Simulation summary

Formula  Symmetry  Functional  E$_{f}$ [eV/atom]
Zn$_{4}$Cu$_{2}$Mg  R$\bar{3}$m  SevenNet-0 (machine-learned potential)  -0.09